| compound | system | method | remark | E^f at E_F of the metal electrode, vs. H2 and O2 molecules [eV] |
|---|---|---|---|---|
| substitutional H_O in the TiN(001)-electrode/a-HfO2/TiN(001)-electrode stack | amorphous HfO2 region, 8.3 Å away from the last atomic plane of the electrode at interface 1, bonded to 3×Hf, 8.6×10¹³ cm⁻² | LAK | one site in one model; includes a wider rearrangement of the stack; not checked against measurements | 5.45 |